Calculated properties

Within DFT (r2SCAN), RbNbWO6 (space group Ima2) is found to have a mass per unit volume of 5.43 g/cm3 and a crystal binding energy relative to isolated atoms of 6.19 eV per atom.

Within DFT (r2SCAN), CaThF6 (space group P-6) is found to have a r2SCAN high-frequency relative permittivity of 2.32.